With r2SCAN+D4, we obtain for bcc elemental chromium a bulk modulus of 111 GPa. In experiments on it, the bulk modulus is 162.79 GPa (298 K).